Formula, Symmetry, Case, Functional, Remark, Result
luzonite-type Ga3AlAs4, -, "point defect Sr_{Ga}, ordered alloy", r2SCAN with HSE06 band edges, a further charge may be stable; this method missed its lab check, highest stable charge state 0.00 e; lowest stable defect charge state -1 e
Ga3AlP4, "P-43m, No. 215", "point defect Zn_{i}, ordered alloy", DD-RSH-CAM, a further charge may be stable; a lower state may be missing; this method missed its lab check, highest stable charge state 2 e